Computed values

r2SCAN run on YNbF6 (P312) finished: magnetic moment per atom = 0.00 μ_B/atom
r2SCAN run on ScIn(BO3)2 (R-3) finished: magnetic moment per atom = 0.00 μ_B/atom